Zr₂TiVC₄ (R3m), Cr(V) defect, 1 out of 4 by PBEsol → density of states within about 0.4 eV of the Fermi level 0.300 states/eV per atom, spin polarisation near the Fermi level 3.73 %, net spin moment of the cell 1.133 μB, largest spin moment on one atom 1.183 μB
Zr2Ga (P63/mmc), (10-10) surface, 8.3 Å film by r2SCAN → work function 3.76 eV
MgRhSb (F4̄3m) by r2SCAN → formation energy -0.57 eV per atom
Ba8As4SeS (F-43m) by PBEsol+D3(BJ) → formation energy -1.33 eV per atom
CuInSn, thin film exposing the (101) face, t_film ≈ 11 Å, surface ∥ parent {111}_cubic, outermost In → Au by v2-sregTM → computed band gap 0.00 eV
Ba₂MnB₂O₆ (C2/m), (1 0 0) face, thickness t = 12.5 Å by HSE06 (remark: not the ground state; doubtful: two programs disagree under PBEsol) → computed band gap 3.10 eV
ordered CaAgTeI₀.₅Cl₀.₅ (C2/m) by SevenNet-l3i5+D3(BJ) (machine-learned potential) → volume 29.2 Å³ per atom
La3Sc2Ge3 (P63/mcm), Lu substituting for Sc, 1 in 8 by r2SCAN → lattice constant a 8.731 Å, lattice constant c 6.377 Å, mean distance from the doped site to its 8 nearest neighbours 3.171 Å, change in volume per atom 0.591 %
ordered ZrTe₀.₇₅Se₀.₂₅ (Pm) by PBEsol → transverse speed of sound in a polycrystal 2.571 km/s, elastic Debye temperature 301.3 K
ordered Hf₀.₅Ti₀.₅MoN (Pm), neutral V(Mo) defect (site 1 of 2), 24-site supercell, all Δμ = 0 relative to the elemental phases by PBEsol → formation energy 2.53 eV
TiNb₆Ga (Amm2), Mo(Ti) defect, 1 out of 4 by r2SCAN → density of states within about 0.4 eV of the Fermi level 0.973 states/eV per atom
TiS₂I₂, isolated sheet by HSE06 → electron affinity 4.66 eV
ordered Y₄Ge₂.₅Sn₀.₅ (I4̄) by PET-OMat-S (machine-learned potential) → bulk modulus 63 GPa
ordered Hf₀.₅Zr₀.₅Cu₃ (R3̄) by PBEsol → computed band gap 0.00 eV
Ni3Au2In2 (R-3m) by MACE-MPA-0 (machine-learned potential) → formation energy -0.06 eV per atom
In₅AlAs₆ (C2), Ga(Al) defect, 1 out of 4 by r2SCANh → computed widest gap near the Fermi level 0.943 eV, computed gap between filled and empty levels 0.943 eV
Sc2HfRu3 (P-3m1), Cu substituting for Ru (next to 1 Hf and 7 Sc), 1 in 18 by r2SCAN → substitution energy 0.19 eV
Nb₆C₅N (P3̄1m), (101̄0) face, thickness t = 13.8 Å by LDA → density of states within about 0.2 eV of the Fermi level 0.547 states/eV per atom
Ca₂Au₃Zn₄Sn (C222), In(Au) defect (8-fold site), 1 out of 9 by r2SCAN → density of states within about 0.4 eV of the Fermi level 0.386 states/eV per atom
MgSc₃Au₂ (P4/mmm), (1 0 1) face, thickness t = 13.0 Å by MS-B86bl → computed band gap 0.00 eV
HfTi₄C₂N₃ (I4mm), (1 1 0) face, thickness t = 6.5 Å by PBEsol → density of states within about 0.2 eV of the Fermi level 0.273 states/eV per atom
Pb₂SnS₃ (Immm) by HSE12s → computed smallest direct gap 0.294 eV
A15 Nb3Ge (Pm-3n), Li substituting for Nb, 1 in 24 by HSE06 → density of states within about 0.4 eV of the Fermi level 0.698 states/eV per atom
Cr₃Al₄ (I4/mmm), neutral V(Cr) defect (8-fold site), 35-site supercell, μ_Cr at the Cr-rich limit by rVV10 (remark: doubtful: it includes the strain energy of another functional's geometry) → formation energy 1.05 eV